Simulation summary

compound; space group; case; theory; remark; result
Ga3B3N5As; P3m1, No. 156; +1.5% biaxial strain in the (0001) plane; r2SCAN+rVV10; -; "density of states within about 0.4 eV of the Fermi level 0.101 states/eV per atom; energy relative to the unstrained cell 5.841 meV/atom; mean in-plane stress, positive in tension 6.631 GPa"
TaVNbCN2; Amm2, No. 38; +3% biaxial strain in the (010) plane, other dimensions held; r²SCAN; -; "density of states within about 0.4 eV of the Fermi level 0.294 states/eV per atom; energy relative to the unstrained cell 38.65 meV/atom; mean in-plane stress, positive in tension 17.97 GPa"
ordered Ta0.25Nb0.75O2; C2/m, No. 12; +2% uniaxial strain along [100], other dimensions held; revPBE; -; density of states within about 0.4 eV of the Fermi level 0.465 states/eV per atom
HfTa3Cr2C6; C2, No. 5; no spin; GGA-PBE; -; density of states within about 0.4 eV of the Fermi level 0.646 states/eV per atom
Ru3IrO8; P2/m, No. 10; +4.5% shear strain between [100] and [001]; GGA-PBE; -; "density of states within about 0.4 eV of the Fermi level 0.608 states/eV per atom; energy relative to the unstrained cell 14.50 meV/atom; shear stress 9.633 GPa"
HfSn3S8; Pmmm; -; GGA-PBEsol; doubtful; density of states within about 0.4 eV of the Fermi level 0.211 states/eV per atom
NbWMo2Se8; P3m1, No. 156; -2% biaxial strain in the (0001) plane; PBE+D3(BJ); -; "density of states within about 0.4 eV of the Fermi level 0.240 states/eV per atom; energy relative to the unstrained cell 11.63 meV/atom; mean in-plane stress, positive in tension -4.636 GPa"
CuZnO2; Pmma, No. 51; -; LDA; -; density of states within about 0.4 eV of the Fermi level 0.342 states/eV per atom
LiNi2S4; Fd-3m; -; GGA-PBE; doubtful; density of states within about 0.4 eV of the Fermi level 0.525 states/eV per atom
NbW3Se4Te4; Pm, No. 6; +4.5% shear strain between [010] and [100]; r2SCAN+rVV10; doubtful; density of states within about 0.4 eV of the Fermi level 0.301 states/eV per atom
TiTaNbCo9; P4mm, No. 99; +2.4% biaxial strain in the (001) plane; GGA-PBEsol; -; "density of states within about 0.4 eV of the Fermi level 1.212 states/eV per atom; mean in-plane stress, positive in tension 8.276 GPa"
Sn4Ge9C3; P3m1, No. 156; -; GGA-PBE; -; density of states within about 0.4 eV of the Fermi level 0.163 states/eV per atom
CrNbS2O10; P4, No. 75; +3% uniaxial strain along [100]; GGA-PBEsol; doubtful; "density of states within about 0.4 eV of the Fermi level 0.265 states/eV per atom; spin polarisation near the Fermi level 50.23 %"
Ta2W3Ge2Si8; Fmm2, No. 42; +1% biaxial strain in the (001) plane; r²SCAN; -; "density of states within about 0.4 eV of the Fermi level 0.239 states/eV per atom; energy relative to the unstrained cell 3.956 meV/atom; mean in-plane stress, positive in tension 4.421 GPa"
Mn3SeO6; R-3, No. 148; -; PBE+U; -; "density of states within about 0.4 eV of the Fermi level 0.233 states/eV per atom; spin polarisation near the Fermi level 99.53 %; largest spin moment on one atom 4.212 μB"
Ta3WC2; P3m1, No. 156; -; GGA-PBE; -; density of states within about 0.4 eV of the Fermi level 0.317 states/eV per atom